First-principles data

Compound  Space group  Case  Method  Result
orthorhombic NbWSiGe  No. 25  -  PET-OMAD-S (machine-learned potential)  formation energy -0.20 eV/atom
orthorhombic AlB5As6  No. 38  at 1 GPa  PBE+D3(BJ)  volume per atom 18.0 Å3/atom